Simulation summary

According to r2SCAN, Cu on Co's site in CoSi2 (Fm-3m) (rich limits set by the pure elements or spontaneous vacancies, ignoring other compounds) (remark: not checked against measurements) has a Cu impurity formation energy in the Co-rich limit, referenced to bulk Cu of 1.07 eV and a Cu impurity formation energy in the Si-rich limit, referenced to bulk Cu of -0.16 eV.